r²SCAN+rVV10 gives AlBNP in Cm, monoclinic a near-Fermi-level density of states (DOS, window half-width ≈ 0.2 eV) of 0.088 states/eV per atom.
WC gives the Y-Ga compound YGa2 in P6/mmm, hexagonal a near-Fermi-level density of states (DOS, window half-width ≈ 0.2 eV) of 0.415 states/eV per atom and an average electron speed at the Fermi level of 6.357 10⁵ m/s.